| Crystal | Space group | System | Functional | Result |
|---|---|---|---|---|
| (1 0 0) Ga2AlN2P surface | Imm2 | t_film = 6.8 Å | HSE06 | nearest-neighbor distance averaged over all atoms 1.932 angstrom; slab thickness d between the centres of the outermost atoms 6.198 angstrom; minimum nearest-neighbour distance 1.790 angstrom |
| MnFe2Ge | F-43m | (110) surface, 4.0 Å film | PBEsol | nearest-neighbor distance averaged over all atoms 2.389 angstrom; slab thickness d between the centres of the outermost atoms 2.605 angstrom; minimum nearest-neighbour distance 2.349 angstrom |
| Cs2TlVSe4 | I-42m | (100) surface, 4.2 Å film | HSE06 | nearest-neighbor distance averaged over all atoms 2.744 angstrom; slab thickness d between the centres of the outermost atoms 2.439 angstrom; minimum nearest-neighbour distance 2.283 angstrom |
| Mg3SSe2 | Immm | (001) surface, 11.4 Å film | HSE06 | nearest-neighbor distance averaged over all atoms 2.583 angstrom; slab thickness d between the centres of the outermost atoms 9.751 angstrom; minimum nearest-neighbour distance 2.454 angstrom |
| (10-10) CaHgSn surface | P63mc | t_film = 16.6 Å | r2SCAN | nearest-neighbor distance averaged over all atoms 2.979 angstrom; slab thickness d between the centres of the outermost atoms 15.71 angstrom; minimum nearest-neighbour distance 2.856 angstrom |
| NbTi2SiC4 | P3m1 | (11-20) surface, 8.1 Å film | r2SCAN | nearest-neighbor distance averaged over all atoms 1.935 angstrom; slab thickness d between the centres of the outermost atoms 6.677 angstrom; minimum nearest-neighbour distance 1.786 angstrom |
| La3Pt2NiSn3 | - | film, in (10-10) orientation,, approximately 13 Å thick, indexed in the ordered unit cell, with Lu on the outermost La sites | PBEsol | nearest-neighbor distance averaged over all atoms 2.810 angstrom; thickness d from the bottommost to the topmost atom 11.12 angstrom; substituent–host nearest-neighbor distance in the film 2.786 angstrom |
| (0001) Fe9PtPd2 surface | P-3m1 | t_film = 19.1 Å | PBEsol | nearest-neighbor distance averaged over all atoms 2.572 angstrom; slab thickness d between the centres of the outermost atoms 17.05 angstrom; minimum nearest-neighbour distance 2.530 angstrom |
| (1 0 0) RhPdAs surface | P4/nmm | t_film = 5.8 Å | r2SCAN | nearest-neighbor distance averaged over all atoms 2.417 angstrom; slab thickness d between the centres of the outermost atoms 4.064 angstrom; minimum nearest-neighbour distance 2.378 angstrom |
| Hf2PdCu | P4/mmm | (110) surface, 6.9 Å film | r2SCAN | nearest-neighbor distance averaged over all atoms 2.755 angstrom; slab thickness d between the centres of the outermost atoms 4.666 angstrom; minimum nearest-neighbour distance 2.678 angstrom |
| In4AlAs5 | I-4 | (100) surface, 19.0 Å film | r2SCAN | nearest-neighbor distance averaged over all atoms 2.577 angstrom; slab thickness d between the centres of the outermost atoms 17.77 angstrom; minimum nearest-neighbour distance 2.459 angstrom |
| (1 0 1) Fe2Pt5Ni3 surface | P4/mmm | t_film = 10.6 Å | r2SCAN | nearest-neighbor distance averaged over all atoms 2.554 angstrom; slab thickness d between the centres of the outermost atoms 9.953 angstrom; minimum nearest-neighbour distance 2.428 angstrom |